First-principles data

According to DFT (PBEsol), ScInN2 (P4/mmm) has a formation energy of -0.90 eV per atom.
According to DFT (PBE), LuVMo₂ (P2/m, No. 10) has a formation energy of 0.28 eV per atom.